Calculated properties

When NdMn4Si2 [Cmmm, no. 65] is calculated with r2SCAN, the cell volume per atom is 17.3 Å^3/atom. When NaRh4As12 [Im-3, no. 204] is calculated with PBEsol, the cell volume per atom is 18.1 Å^3/atom. When NaSn2Te3 [C2/m, no. 12] is calculated with r²SCAN+rVV10, the cell volume per atom is 30.5 Å^3/atom. When Sr2LuSbO6 [P21/c] (no spin) is calculated with r2SCAN, the cell volume per atom is 13.7 Å^3/atom.